GdSi2 in I41/amd; r2SCAN; density: 6.08 g/cm3; decomposition energy (negative if stable): 41 meV/atom; cohesion energy: 5.03 eV per atom; electronic density of states at the Fermi level N(E_F): 0.46 per eV per atom [observed: density = 6.19 g/cm³ (tetragonal)]
BiCa3As in Pmmn; HSE06; calculated energy gap: 1.17 eV
Ga2PdY in Cmcm; r2SCAN+rVV10; bulk modulus B_0: 111 GPa
ZrMn2 in P63/mmc; r2SCAN; ΔE for the lowest-energy site swap of two unlike atoms: 1.65 eV
HfPt2Si in Cmcm, neutral Hf vacancy defect; PBEsol; M_tot(with vacancy) − M_tot(pristine): 0.00 μ_B
RuAgF7 in P21/c; HSE06; calculated min. direct gap: 2.67 eV; calculated fundamental gap including spin–orbit effects: 2.64 eV
AgCuZnSnSe4 in I-4; r2SCAN+rVV10; density: 5.74 g/cm3; decomposition energy (negative if stable): 21 meV/atom; cohesion energy: 3.33 eV per atom
Ag3PrTe3 in R-3; HSE06; K_HSE06: 35 GPa; shear modulus calculated with the HSE06 hybrid functional: 15 GPa; Young's modulus calculated with HSE06: 39 GPa